Calculations on ThGa [Pnma] (+0.75% uniaxial strain along [001]) with r2SCAN yield a first-shell Th bond distance (max.) of 3.305 Å and a ⟨ε$_⊥$⟩ of -0.205 %.
With r2SCAN, we obtain for Th$_3$Tl$_5$ [Cmcm] a first-shell Th bond distance (max.) of 3.609 Å.
Calculations on Th$_3$B$_2$C$_3$ [P2/m] (+1% uniaxial strain along [001]) with r2SCAN yield a first-shell Th bond distance (max.) of 3.080 Å and a ⟨ε$_⊥$⟩ of -0.187 %.